Q: What does DD-PBE0 on HSE06 geometries give for the (Hᵢ–Si_Ga) defect complex in GaP (charge +1, spin 1/2, about C3v symmetry, nucleus: P with 1 H at 1.62 Å and 3 Ga at 2.34 Å, with the most spin) (remark: this charge is never the stable one; the isotropic part lacks core polarization)?
A: The isotropic component of the phosphorus-31 hyperfine tensor is 271 MHz and the anisotropic part of the ³¹P hyperfine tensor, (A∥ − a_iso)/2 is 153 MHz.

Q: What does PBEsol on HSE06 geometries give for the point defect In_P in InP (charge +2, spin 1, about C3v symmetry, nucleus: P with 4 In at 2.54 to 2.55 Å, 8.39 Å from the atom with the most spin, mean of 6 alike) (remark: the ground state is unsure; the isotropic part lacks core polarization; in a test radical the isotropic part was over 25% off the all-electron value)?
A: The isotropic component of the phosphorus-31 hyperfine tensor is 11.6 MHz and the anisotropic part of the ³¹P hyperfine tensor, (A∥ − a_iso)/2 is 2.71 MHz.